{"formula": "Ni3Hf3Sb4", "sg": "I-43d", "xc": "r2SCAN+rVV10", "shear modulus [GPa]": 75, "Young's modulus [GPa]": 190}
{"formula": "LiSb3O8", "sg": "P2_1/c", "xc": "DFT-r2SCAN", "shear modulus [GPa]": 90, "Young's modulus [GPa]": 226}
{"formula": "CuI2O6", "sg": "P2_1", "xc": "r2SCAN+U", "shear modulus [GPa]": 21, "Young's modulus [GPa]": 53}
{"formula": "ZnRh2Ge2", "sg": "P-3m1", "xc": "DFT-r2SCAN", "shear modulus [GPa]": 38.9, "Young's modulus [GPa]": 108}
{"formula": "Pt7Ti6Ge5Sb2", "sg": "P1", "xc": "DFT-r2SCAN", "shear modulus [GPa]": 41, "Young's modulus [GPa]": 113}
{"formula": "MoTaHfC3", "sg": "Cmcm", "xc": "DFT-r2SCAN", "shear modulus [GPa]": 217, "Young's modulus [GPa]": 528}
{"formula": "Pt3Si", "sg": "P4/nmm", "xc": "DFT-PBEsol", "shear modulus [GPa]": 70, "Young's modulus [GPa]": 193}
{"formula": "Hf3HgB4Bi", "sg": "P3m1", "xc": "DFT-r2SCAN", "shear modulus [GPa]": 66, "Young's modulus [GPa]": 167}